Simulation summary

At the WC level, the (001) surface of LaVO4 (I41/a) (11.9 Å film) (remark: doubtful: it includes the strain energy of another functional's geometry) shows an E_surf of 0.73 J/m^2.

At the DFT-LDA level, the (001) surface of RbSiH3 (P21/m) (13.2 Å film) (remark: doubtful: it includes the strain energy of another functional's geometry) shows an E_surf of 0.27 J/m^2.